compound & space group & system & functional & mean transverse strain ε$_{trans}$ [%] \\
\hline
Sr$_{3}$CrN$_{3}$ & P6$_{3}$/m & +2% strain applied along the [0001] axis & PBE & -0.761 \\
Ni$_{6}$BSi$_{2}$ & P$\bar{6}$2m & -0.8% strain applied along the [0001] axis & PBEsol & 0.313 \\
NbMoS$_{4}$ & P$\bar{6}$m2 & +0.5% strain applied along the [11$\bar{2}$0] axis & PBE+D3(BJ) & -0.092 \\
Sn$_{6}$SiO$_{8}$ & P6$_{3}$mc & +1% strain applied along the [0001] axis & PBE & -0.181 \\
Li$_{2}$CuN & P3m1 & +4.5% strain applied along the [11$\bar{2}$0] axis & PBEsol & -0.820 \\
tetragonal CsAuCl$_{3}$ perovskite & I4/mmm & +2.4% strain applied along the [001] axis & PBEsol & -0.215 \\
Co$_{2}$OTe & P3m1 & +2.4% strain applied along the [11$\bar{2}$0] axis & PBEsol & -1.016 \\
C11b molybdenum disilicide & - & +2.4% strain applied along the [001] axis & PBE & -0.410 \\
boron phosphide & P6$_{3}$/mmc & +1% strain applied along the [1$\bar{1}$00] axis & rev-vdW-DF2 & -0.132 \\
In2GaP3 & P3m1 & -0.75% uniaxial strain along [0001] & PBEsol & 0.179 \\
1T-platinum diselenide & P$\bar{3}$m1 & +1.2% strain applied along the [1$\bar{1}$00] axis & PBE+D3(BJ) & -0.456 \\
GeBiSbTe4 & R3m & under uniaxial strain of +1.6% in the [1-100] direction & rev-vdW-DF2 & -0.543 \\
GeSi7C8 & R3m & -2% uniaxial strain along [0001] & PBE & 0.198 \\
CoPd & P$\bar{6}$m2 & -1.5% strain applied along the [0001] axis & PBEsol & 0.405 \\
Ca2SrP2O8 & R-3m & +2.4% uniaxial strain along [0001] & r2SCAN & -0.592 \\
Mn2Pd3Ag3 & I4mm & -0.75% uniaxial strain along [001] & PBE & 0.293 \\